First-principles data

ZnMn4O5 (I-4) | LDA+U | twist of the spin spiral, by the generalised Bloch theorem: 223 ° per nm
orthorhombic BaCuO<sub>2</sub> (Cmcm) | LDA+U | twist of the spin spiral, by the generalised Bloch theorem: 447 ° per nm